Calculated properties

We ran r2SCAN meta-GGA on monoclinic Nb3Ta8 (No. 12) (-2% biaxial strain in the (001) plane) and found that its density of states within about 0.4 eV of the Fermi level is 1.275 states/eV per atom, its energy relative to the unstrained cell is 12.53 meV/atom and its mean in-plane stress, positive in tension is -5.514 GPa.